## an O vacancy near the interface of amorphous HfO2 on amorphous Al2O3, 0.1 Å into the amorphous Al2O3 from interface 1, at a site bonded to 1 Al + 2 Hf
HSE results
remark: one site in one model; one charge is only metastable; the glass itself may hold the carrier; this method missed its lab check
vertical level above valence band of amorphous HfO2 (charge -2 to -1): 4.64 eV
relaxation energy after the vertical transition (charge -2 to -1): 0.89 eV
mass-weighted displacement ΔQ between the charge states (-1/-2): 3.7 amu^½ Å